Calculated properties

compound	case	method	remark	result
an O vacancy with added 2 H near the interface of amorphous Al2O3 on amorphous InGaZnO4	2.4 Å into the amorphous InGaZnO4 from interface 1	HSE06	one site in one model; the glass itself may hold the carrier; the passivant doesn't stay bonded at the defect; a nearby site is lower; a lower state of another sort isn't counted; includes a wider rearrangement of the stack; this method missed its lab check	defect level (+4/+2) above E_V of a-InGaZnO4 2.29 eV
wurtzite ZnO with Na on 16.7% of the cation sites and Al on 16.7% of the cation sites	stress-free, one quasi-random Zn32Na8Al8O48 cell, lowest unconstrained path found for polarization reversal in 48 formula units	r2SCAN+rVV10	-	volume per cation at the transition state 23.82 Å^3; (c/a)_TS 1.572; theoretical band gap (at the transition state) 1.1 eV